Computed values

Fr2Rh3O4 (Fmmm); r2SCAN meta-GGA; ΔEf -1.01 eV/atom
orthorhombic Cu3Ag (Pmmm, no. 47); r2SCAN meta-GGA; ΔEf 0.09 eV/atom
monoclinic PtAg2Au6 (C2/m, no. 12); r2SCAN meta-GGA; ΔEf -0.01 eV/atom
rhombohedral GaRhO3 (R-3, no. 148); r2SCAN meta-GGA; ΔEf -1.43 eV/atom
monoclinic Ac2ReO6 (P21/c, no. 14); r2SCAN meta-GGA; ΔEf -2.90 eV/atom
tetragonal MgIn3 (P4/mmm, no. 123); r2SCAN meta-GGA; ΔEf -0.05 eV/atom
trigonal K3Ag2MnCl8 (P-3m1, no. 164); r2SCAN+U+rVV10; ΔEf -1.45 eV/atom
YMgPdGa (F-43m); r2SCAN meta-GGA; ΔEf -0.65 eV/atom
monoclinic Li2BaNpF8 (C2, no. 5); r2SCAN+U; ΔEf -3.77 eV/atom
tetragonal K2ScSi4O10F (I4/m, no. 87); r2SCAN meta-GGA; ΔEf -3.12 eV/atom
monoclinic Pd8Ge2S (C2/m, no. 12); r2SCAN meta-GGA; ΔEf -0.36 eV/atom
PaTl3Po4 (Cmmm); r2SCAN+rVV10; ΔEf -0.41 eV/atom
monoclinic Tl4SiSe4 (C2/c, no. 15); r2SCAN+rVV10; ΔEf -0.53 eV/atom
Ca3Mn2N4 (C2/m); r2SCAN meta-GGA; ΔEf -0.92 eV/atom
monoclinic Na3FeSiO4(CO3) (P21/m, no. 11); r2SCAN+U; ΔEf -2.21 eV/atom
tetragonal MoNi6Pd (P4/mmm, no. 123); r2SCAN meta-GGA; ΔEf 0.01 eV/atom
orthorhombic YFe2Co2B (Cmm2, no. 35); r2SCAN meta-GGA; ΔEf -0.23 eV/atom
trigonal ordered Mg0.2Hg0.8Se (P3m1, no. 156); r2SCAN+rVV10; ΔEf -0.46 eV/atom
cubic SrCaZnAl (F-43m, no. 216); r2SCAN meta-GGA; ΔEf -0.17 eV/atom
MoSi2-type Hf2Cu (I4/mmm, no. 139); r2SCAN meta-GGA; ΔEf -0.15 eV/atom
orthorhombic ErCoSn (Pnma, no. 62); r2SCAN meta-GGA; ΔEf -0.50 eV/atom
orthorhombic ZrIrGe (Pnma, no. 62); r2SCAN meta-GGA; ΔEf -0.97 eV/atom
TaWMn4 (F-43m); r2SCAN meta-GGA; ΔEf 0.05 eV/atom
FrAuBr3 (I4/mmm); r2SCAN+rVV10; ΔEf -1.01 eV/atom
tetragonal LiEuCu2F8 (I422, no. 97); r2SCAN+U; ΔEf -2.78 eV/atom
tetragonal Sc2Al (I4/mmm, no. 139); r2SCAN meta-GGA; ΔEf -0.31 eV/atom
cubic Ba2FeSnO6 (Fm-3m, no. 225); r2SCAN+U; ΔEf -2.32 eV/atom
RbCdInP2 (C2/m); r2SCAN+rVV10; ΔEf -0.37 eV/atom
orthorhombic Y2CuSi3 (Imm2, no. 44); r2SCAN meta-GGA; ΔEf -0.77 eV/atom
K7OI4 (C2/m); r2SCAN+rVV10; ΔEf -1.40 eV/atom
monoclinic Pd2AgSn8 (C2/m, no. 12); r2SCAN meta-GGA; ΔEf -0.05 eV/atom
tetragonal MgIn2Ga9 (P4/mmm, no. 123); r2SCAN meta-GGA; ΔEf 0.08 eV/atom